First-principles data

Crystal; Space group; System; Functional; Remark; Result
zinc-blende SiGe; F-43m; Sb on Si's site next to a vacancy of Ge, an ordered alloy, net spin 0 μB at charge -1 and 1 μB at charge -2; DD-r²SCAN; "it has rearranged away from the named sites; the same atoms are lower as another defect; a lower electronic state was found; one vibration describes it poorly; such values missed their lab check"; "S (q = -1, from the q = -2 geometry) 1.5; effective vibrational quantum ħΩ at charge -1 along the generalized coordinate Q between charge states -1 and -2 11 meV; S (q = -2, from the q = -1 geometry) 27; effective vibrational quantum ħΩ at charge -2 along the generalized coordinate Q between charge states -1 and -2 9 meV; full width at half maximum of the emission band at 0 K for electron capture at charge -1 0.05 eV"
silicon-I; -; tellurium at a substitutional site (TeSi); HSE; -; "distance between Te and its nearest neighbor Si in the +2 charge state 2.60 Å; Te displacement from the ideal lattice site, charge state +2 0.04 Å; distance between Te and its nearest neighbor Si in the +1 charge state 2.60 Å; Te displacement from the ideal lattice site, charge state +1 0.01 Å; distance between Te and its nearest neighbor Si in the 0 charge state 2.62 Å; Te displacement from the ideal lattice site, charge state 0 0.05 Å"
bare (110) face of molybdenum; -; "reaction MoCl5 → MoCl4* + Cl* at a full inhibitor layer of HCOOH (bound by HCOOH → CHO2* + ½ H2; 7.2 per nm²), 1.54 nm² cell"; r²SCAN+rVV10; the inhibitors move aside, over an unknown barrier; "shorter reacting Mo-Cl distance at the transition state 2.64 Å; longer forming-or-breaking Mo-Cl distance at the TS 2.80 Å"
underdense amorphous InGaZnO4 of density 5.24 g/cm³; -; "O atom (bonded to 1 In and 2 Zn; to 1 In, 2 Ga and 1 Zn without the defect; 2.66 Å from the defect) at an O vacancy (charge +2; the missing O was bonded to 2 In and 2 Zn; nearest metals Zn at 2.3 Å, Zn at 3.1 Å, In at 3.1 Å and In at 3.2 Å)"; r²SCAN; "not checked against measurements; a learned potential made the glass; without the cell's charged background, about 0.2 eV higher per unit of positive charge; with the core hole its sign may differ"; "O 1s binding energy shift in the initial-state approximation, relative to the O mean in the pristine film -0.58 eV; O 1s binding energy shift without final-state effects, relative to the same atom in the absence of the defect -0.55 eV"
amorphous SiO2 with 4.1 Si-CH3 per nm²; -; "C atom (in C6H10; bonded to 3 H and C; one of 2 alike) of reacted 3-hexyne (turned into C7H13 (with CH3 from the slab, on Si)), coverage 0.69 per nm²"; r²SCAN+rVV10; "one small patch, and a learned potential made the glass; other products may be lower"; "C-H bond distance 1.09 Å; C-C bond distance 1.53 Å; height relative to the topmost heavy atom of the surface before adsorption -1.0 Å"
CH3C-covered Mo/Si-terminated tetragonal MoSi2(110); -; 1.25 nm² cell; rev-vdW-DF2; not checked against measurements; "average formation energy per adsorbate with respect to CH4 and H2 gases, 0.8 adsorbates/nm² 0.94 eV; average formation energy per adsorbate with respect to CH4 and H2 gases, 3.2 adsorbates/nm² 1.14 eV; average formation energy per adsorbate with respect to CH4 and H2 gases, 5.6 adsorbates/nm² 1.41 eV; average formation energy per adsorbate with respect to CH4 and H2 gases, 6.4 adsorbates/nm² 1.55 eV; average formation energy per adsorbate with respect to CH4 and H2 gases, 7.2 adsorbates/nm² 1.74 eV"
Cl–H bond cleavage in adsorbed HCl on W(110), leaving Cl* and H*; -; -; RPBE//rev-vdW-DF2; not checked against measurements; energy of reaction with all species adsorbed separately -2.18 eV
6.25 cat.% Y + 3.12 cat.% Ce co-doped tetragonal Hf0.5Zr0.5O2 (P42/nmc) with compensating O vacancies on 1.56% of O sites; -; stress-free, one quasi-random Zr15Hf14Y2CeO63 cell; r²SCAN+rVV10; -; "effective coordination of Ce atoms 7.8; average bond distance of Ce to its bonded neighbors 2.318 Å; effective coordination of O atoms 3.4; average bond distance of O to its bonded neighbors 2.161 Å"
first intermediate in the aqueous cleavage of the Si-N bond of SiH(NH2)2-NHSiH3 (a cluster model of hydrogen-rich nitride or polysilazane) by HF; -; "3 further explicit waters, etchant at 1 mol/L, associative path; at this point: adduct"; ωB97M-V/SMD//B3LYP-D4; -; "Si-N WBO (bond to leaving group) 0.77; IAO partial charge of the central Si 1.56 e; IAO-derived partial atomic charge on the N being displaced -1.19 e; Wiberg bond index (WBI) for the new Si-F bond 0.46"
GaCl on the bare copper (111) surface; -; coverage 1.14 per nm², intact; r²SCAN+rVV10; -; "shortest bond from adsorbate Ga to surface Cu 2.39 Å; largest change in Ga–Cl bond distance upon adsorption -0.080 Å"
SiCl3OCH(CH2N(CH3)2)(CH3) adsorbed on a nickel/silicon-terminated NiSi(111) slab; -; -; RPBE//rev-vdW-DF2; the same calculation in rev-vdW-DF2 missed its lab check; "adsorption energy E_ads (negative = bound) 0.13 eV; formation energy (against CH4(g), NH3(g), H2O(g), SiH4(g), HCl(g) and H2(g)) 3.13 eV"
rhodium aluminide; No. 221; isolated [100] wire in vacuum, 1.46 nm in diameter,, 38 atoms per repeat, as Al19Rh19; r²SCAN; -; "N_broken/N_bulk for bonds no longer than 3.09 Å in the ideal cut 17 %; proportion of under-coordinated atoms in the unrelaxed, as-cut geometry 58 %"